N_i-Ge_Al in 2H-AlN (charge -1, spin 1/2, about Cs symmetry, nucleus: N with 4 Al at 1.87 to 1.90 Å, 3.24 Å from the atom with the most spin) was studied in r²SCAN on HSE06 geometries (remark: this charge is never the stable one; in a test radical the isotropic part was over 25% off the all-electron value), where its isotropic hyperfine parameter A_iso of ¹⁴N equals 10.9 MHz and its ¹⁴N anisotropic hyperfine constant b (A∥ = a + 2b) equals 1.22 MHz.
Within rev-vdW-DF2, the reaction NiCp(NO)* → Ni(NO)* + (Cp)* on Ni-terminated δ-Ni2Si(100) (axes b < a < c) precovered with 2.9 N(CH3)2 per nm² (1.05 nm² cell) (remark: this method missed its lab check on clean surfaces' barriers; the barrier may be too high, as the path starts above the reactants' lowest state; the layer rearranges into a higher form than its reference, and a lower one may exist; a lower path, on which other bonds change too, may exist) is found to have a transition-state level on the energy profile, with the gas-phase reactant as zero of -0.79 eV and an E_TS(covered) − E_TS(clean), both relative to the gas phase of 1.06 eV.
An O atom (bonded to 3 Ga and 1 Zn at 1.90 to 2.33 Å) in amorphous Ga-Zn oxide (Ga:Zn = 1:1) (defect-free, quenched sample 8) was studied in LAK on r²SCAN geometries (remark: such values missed their lab check; a learned potential made the glass), where its ¹⁷O QCC (C_Q) equals -2.78 MHz.
the surface reaction CH3C(C)C(C)CH2_ads → CH2C(C)C(C)CH2_ads + H_ads on RuAl(110), Al/Ru termination was studied in rev-vdW-DF2, where its length of the breaking C-H bond in the transition state equals 1.39 Å, its magnitude of the TS imaginary frequency with the slab atoms held fixed equals 641 cm-1, its total net Bader charge of the adsorbed species in the TS geometry equals -1.60 e and its ZPE difference between transition state and initial state equals -0.14 eV.
The band of the O-H stretch of weakly hydrogen-bonded OH bonded to Si (one mode per cell) at the reacting site after the step Si-O-H* + HfCl4 → Si-O-HfCl3* + HCl (earlier: SiCl4 binds at O-H and loses Cl as HCl, then H2O replaces the grafted group's Cl with OH, releasing HCl (three times)) on α-cristobalite SiO2(101) with 4.9 single silanols per nm² (1.6 nm² cell) was studied in DFT-PBEsol (remark: not checked against measurements; the product may have lower forms), where its IR intensity per cell with the field normal to the surface equals 170 km/mol.
H2_ads + Cl_ads -> HCl_ads + H_ads on Ni2Al3(10-11) (Al-terminated) was studied in rev-vdW-DF2 (remark: this method missed its lab check; the top lies below the separated reactants or products), where its transition-state energy relative to the separately adsorbed reactants equals 1.38 eV.
Within ωB97M-V/SMD//B3LYP-D4, the wet-etch step in which HCl in water breaks the In-N bond of the InN cluster model In(NH2)2(NH3)-NHIn(NH2)2(NH3) (3 further explicit waters, etchant at 1 mol/L, its parts already together, a path on which the metal first binds the new group) (remark: this method missed its lab check; the change with temperature is unreliable; the metal has fewer neighbors than in many solids, so may react far more easily than its film; the metal may hold too few waters; ωB97M-V's barriers on metals are below measured ones; forms with a further bridge, which can be much lower, were left out) is found to have a largest free energy barrier at 80 °C measured from the reactants or any preceding minimum of 65.1 kJ mol⁻¹ and a log10 of the reaction rate per bond in 1/s from the Eyring equation at 80 °C with the preassociated etchant complex at 1 M of 3.2.
The reaction O-H* + Ta(NMe2)5 → O-Ta(NMe2)4* + HNMe2 (first ligand exchange) on amorphous InGaZnO4 with 6.9 OH per nm² (1.16 nm² cell) was studied in rev-vdW-DF2//r²SCAN+rVV10 (remark: not checked against measurements; one patch of a glass that a learned potential made; other bonds change too), where its E_rxn (separated products vs. separated reactants) equals -2.26 eV, its pre-desorption reaction energy, from separated reactants to adsorbed products equals -2.70 eV and its energy of desorption of the gaseous product equals 0.44 eV.
The etch step (*Ge)GeH3 + *Ge-H → *Ge + *Ge + GeH4(g) (GeH4 leaving, with a neighbour's H; once the site has reacted with 2 H2) on Ge(111), with one H on each top Ge atom (1.25 nm² cell) was studied in HSE06-D3(BJ)//r²SCAN+rVV10 (remark: r2SCAN+rVV10 missed its lab check on desorption; may include the relief of strain in an etched pit), where its reaction energy to separated products equals 1.26 eV and its desorption energy E_des of the volatile product equals 0.31 eV.
An O atom (bonded to 1 In, 1 Ga and 2 Zn; 3.67 Å from the defect) at an O vacancy with one H 4.0 Å away (charge -1; as H on metal; the missing O was bonded to 2 In and 2 Zn; the metals nearest to the vacant site are Ga at 1.6 Å, In at 1.6 Å, Zn at 2.1 Å, Ga at 3.2 Å and Zn at 3.4 Å) in amorphous 3:1:1 indium-gallium-zinc oxide was studied in LAK on r²SCAN geometries (remark: such values missed their lab check; a learned potential made the glass; it may ionize in a larger cell; metals trap two of the electrons, and in HSE06 such forms are almost never as stable as charge +1), where its ¹⁷O QCC (C_Q) equals -2.41 MHz.
Within harmonic transition-state theory on r²SCAN+rVV10//rev-vdW-DF2, the surface reaction Co(cyclo[CCHCHCHCH])_ads → Co_ads + cyclo[CCHCHCHCH]_ads on Co(0001) (remark: the same calculation in rev-vdW-DF2 missed its lab check on barriers; an adsorbate's ring lies on the surface, and has nearly left its metal; the saddle has no imaginary mode on a rigid slab; its magnetic state may differ from rev-vdW-DF2's) is found to have a log10 of the forward rate coefficient in s⁻¹ at 200 °C of 5.5, a log10 of the forward rate coefficient in s⁻¹ at 300 °C of 6.8 and a log10 of the forward rate coefficient in s⁻¹ at 400 °C of 7.7.
An O atom (neighbours Zn at 1.97 Å (which has 4 O), In at 2.02 Å (5 O), Zn at 2.04 Å (5 O); 3.74 Å from the defect) at an O vacancy (charge 0; the missing O was bonded to 1 In and 3 Zn; nearest metals Zn at 1.9 Å, In at 2.2 Å, Zn at 2.3 Å, Zn at 2.3 Å and In at 3.3 Å) in indium zinc oxide (amorphous, 2 In per 1 Zn) (1 eV broadening, energy scale calibrated to ZnO's measured peak) was studied in r²SCAN with a full core hole (remark: not checked against measurements; a learned potential made the glass; includes a lasting rearrangement of the glass), where its cross section at the 1st of 3 maxima in the O K-edge NEXAFS spectrum equals 0.79 Mb, its oxygen K-edge photoabsorption cross section at peak 2 of 3 equals 0.91 Mb and its photoabsorption cross-section σ at the 3rd of 3 O K-edge peaks equals 0.54 Mb.
An O atom (neighbours Ga at 1.85 Å (which has 5 O), Zn at 1.89 Å (4 O), Ga at 1.89 Å (4 O)) in amorphous In-Ga-Zn oxide (In:Ga:Zn = 4:2:3) (defect-free, quenched sample 6, 1 eV broadening, energy scale calibrated to ZnO's measured peak) was studied in LAK with a full core hole on r²SCAN geometries (remark: not checked against measurements; a learned potential made the glass), where its cross section at the 1st of 2 maxima in the O K-edge NEXAFS spectrum equals 0.98 Mb and its oxygen K-edge photoabsorption cross section at peak 2 of 2 equals 1.09 Mb.
Sc_Ga in CuAu-I ordered InGaAs2 (P-4m2) (In and Ga in alternate (001) planes (the real alloy is mostly random), charge 0, atom: As with 1 Ga at 2.45 Å, 1 Sc at 2.62 Å and 2 In at 2.62 Å, 2.6 Å from the defect) was studied in PBEsol ΔSCF on r²SCAN geometries (remark: such values missed their lab check; one k-point can split like atoms by about 0.3 eV), where its As 3d core-level binding energy shift from the defect-free crystal equals -0.27 eV.
The recoil ejection of N from the surface of single free-standing layer of hexagonal BN (kick along the outward normal to the N atom, which has 3 N-B bonds to the surface and is outermost, 4.06 nm² cell at 0 K) was studied in DFT (r2SCAN) (remark: not checked against measurements), where its unrelaxed removal energy of neutral N (all atoms fixed) equals 13.19 eV.
Within DD-PBE0 on HSE06 geometries, Vac_C-B_C in β-SiC (3C polytype, charge 0, spin 1/2, about Cs symmetry, nucleus: Si with 2 C at 1.86 to 1.87 Å and 1 B at 1.92 Å, 3.0 Å from the atom with the most spin) (remark: the isotropic part lacks core polarization) is found to have an isotropic hyperfine constant a(²⁹Si) of -97.9 MHz and an anisotropic HF interaction constant b for ²⁹Si (defined by A∥ = a + 2b) of -12.6 MHz.
Ru(acac)2(CO)2 adsorbed on Ru(10-15) precovered with 5.9 CO per nm² (1.69 nm² cell, acac: acetylacetonate) was studied in rev-vdW-DF2 (remark: this method missed its lab check on clean surfaces), where its adsorption energy ΔE_ads (exothermic negative) equals -2.85 eV.
the first intermediate in the aqueous oxidation of the Si-Si bond of Si(SiH3)F2-SiH3 (a cluster model of silicon) by HO2⁻ (6 further explicit waters, etchant at 1 mol/L, multistep oxidation; at this point: adduct) was studied in B3LYP-D4/C-PCM, where its length of the Si–Si bond to the leaving group equals 2.360 Å, its Si–O distance to the incoming group equals 1.957 Å and its angle between the newly bound group and the leaving group at the reaction center equals 88 deg.
interstitial H near the interface of Al2O3 on Al0.25Ga0.75N(0001) (2.4 Å into the Al0.25Ga0.75N from interface 2, the N face, (000-1), of Al0.25Ga0.75N against Al2O3, bonded to 1 N at charge +1, bonded to 2 Al + 1 Ga at charge -1) was studied in HISS (remark: one site in one model; one charge is only metastable; the same calculation in HSE06 missed its lab check), where its ε(+1/0) − E_VBM, Al0.25Ga0.75N equals 5.27 eV.
Within rev-vdW-DF2, AlHCl2(ads) → AlHCl(ads) + Cl(ads) on Al-terminated D023-ZrAl3(110) is found to have a length of the breaking Al-Cl bond in the transition state of 2.94 Å, a magnitude of the TS imaginary frequency with the slab atoms held fixed of 87 cm-1, a total net Bader charge of the adsorbed species in the TS geometry of -1.39 e and a ZPE difference between transition state and initial state of -0.01 eV.
the N_O substitutional defect near the Al2O3/GaN(0001) interface (4.7 Å into the amorphous Al2O3 from interface 1, the Ga face, (0001), of GaN against Al2O3, at a site bonded to 3 Al) was studied in hybrid DFT (HSE06) (remark: one site in one model), where its spin-only total magnetic moment of the supercell, charge state -1 equals 0.00 μ_B, its shortest bond length of the N atom, to Al, charge state -1 equals 1.820 Å and its intrinsic atomic orbital (IAO) partial charge of N in charge state -1 equals -1.12 e.
Within rev-vdW-DF2, the reaction TaH3* → TaH2* + H* on N-terminated ε-TaN(10-11) (remark: this method missed its lab check) is found to have a barrier height from the adsorbed reactant to the transition state of 0.56 eV.
Si_Al-Hf_Al in corundum (Al2O3) (charge -1, spin 1/2, about C3 symmetry, nucleus: O with 4 Al at 1.83 to 1.99 Å, 4.14 Å from the atom with the most spin, mean of 3 alike) was studied in r²SCAN on HSE06 geometries (remark: this charge is never the stable one), where its ¹⁷O quadrupolar coupling constant C_Q equals 2.03 MHz and its integrated spin magnetization in the atom's Voronoi volume equals 0.003 electrons.
An O atom (bonded to 2 In and 2 Ga at 1.91 to 2.52 Å) in amorphous In-Ga oxide (In:Ga = 2:1) (defect-free, quenched sample 4) was studied in r²SCAN with semicore states (remark: such values missed their lab check; a learned potential made the glass), where its ¹⁷O QCC (C_Q) equals 4.07 MHz.
Within LAK on r²SCAN geometries, an O atom (bonded to 1 Ga and 3 Zn; 3.70 Å from the defect) at interstitial H (charge -1; as a hydroxyl; nearest metals Zn at 2.5 Å, Zn at 2.7 Å, Zn at 2.8 Å, Zn at 2.8 Å and Ga at 3.0 Å) in amorphous 1:1:4 indium-gallium-zinc oxide (remark: such values missed their lab check; a learned potential made the glass; metals trap two of the electrons, and in HSE06 such forms are almost never as stable as charge +1) is found to have a ¹⁷O QCC (C_Q) of -2.59 MHz.
Within r²SCAN on HSE06 geometries, Be on Ga's site next to interstitial F in wurtzite GaN (P63mc) (charge -1, spin 1/2, about Cs symmetry, nucleus: N with 3 Ga at 1.87 to 1.92 Å and 1 F at 2.05 Å, with the most spin) is found to have a ¹⁴N quadrupole coupling constant e²qQ/h of 3.48 MHz and an integrated spin magnetization in the atom's Voronoi volume of 0.749 electrons.
Within HSE06 on r²SCAN geometries, an O atom (bonded to 3 Ga; 3.87 Å from the defect) at interstitial H (charge +1; as a hydroxyl; nearest metals Ga at 2.5 Å, Zn at 2.6 Å, Zn at 2.9 Å, Zn at 2.9 Å and Zn at 3.0 Å) in gallium zinc oxide (amorphous, 1 Ga per 5 Zn) (remark: such values missed their lab check; a learned potential made the glass) is found to have a ¹⁷O QCC (C_Q) of 6.25 MHz.
the reactant complex of the gas-phase ligand exchange Cu(P(CH3)3)Cp + AlCl3 → Cu(P(CH3)3)Cl + AlCpCl2 (singlet) was studied in ωB97X-D3(BJ), where its distance between the Al and C atoms that become bonded in the reaction equals 2.13 Å and its MBO of the Al–C bond that forms in the reaction equals 0.68.
A surface O atom (bonded to 3 Hf, and to In of the adsorbate; 1.4 Å below the adsorbate-free surface's top heavy atom) beside intact adsorbed InCl3 on hydroxylated monoclinic HfO2(-111), with 2.3 terminal OH and 2.3 bridging OH per nm² (coverage 0.76 per nm²) was studied in r²SCAN+rVV10, where its distance from O to its nearest bonded Hf neighbour equals 2.13 Å, its length of the longest oxygen–hafnium bond equals 2.28 Å and its O–In bond length to the adsorbate equals 2.29 Å.
Within rev-vdW-DF2, the reaction N2H4* → 2 NH2* on Rh(211) precovered with 1.7 (Cp) per nm² (1.78 nm² cell) (remark: this method missed its lab check on clean surfaces' barriers; the search may have missed a lower arrangement of the layer; the clean surface's cell may differ in width) is found to have an E_TS(covered) − E_TS(clean), both relative to the gas phase of 0.30 eV.
an O vacancy with added H near the interface of orthorhombic Hf0.5Zr0.5O2(100) on amorphous SiO2 (1.8 Å into the orthorhombic Hf0.5Zr0.5O2 from interface 1) was studied in hybrid DFT (HSE06) (remark: one site in one model; this method missed its lab check), where its isotropic hyperfine coupling constant A_iso of the 91Zr nucleus with the most spin density, charge state 0 equals 41.0 MHz.
Within LAK on r²SCAN geometries, the 108 O atoms in indium gallium oxide (amorphous, 1 In per 5 Ga) (defect-free, quenched sample 8) (remark: such values missed their lab check; a learned potential made the glass) is found to have a site-averaged absolute value of C_Q for ¹⁷O (all O sites) of 4.60 MHz, an average absolute nuclear quadrupole coupling constant (C_Q) of ¹⁷O for the 94 sites with 3-fold metal coordination of 4.87 MHz and an average absolute nuclear quadrupole coupling constant (C_Q) of ¹⁷O for the 12 sites with 4-fold metal coordination of 2.39 MHz.